Simulation summary

| Formula | Case | Functional | Remark | Calculated band gap (counting any defect levels) [eV] |
|---|---|---|---|---|
| planar-constrained hexagonal h-AlN with 16.7% of the cations replaced by Zn and 8.33% by Ta | fully relaxed Al36Zn8Ta4N48 supercell, one special quasi-random structure | r²SCAN+rVV10 | the same calculation in HSE06 missed its lab check | 0.91 |
| polar Pca2₁ ZrO2 containing In on 6.25% of cation sites together with compensating O-site vacancies on 1.56% of O sites | (111) layer biaxially strained by -2%, one Zr30In2O63 quasirandom cell, no configurational averaging | HSE06 on r²SCAN+rVV10 geometries | not checked against measurements | 4.97 |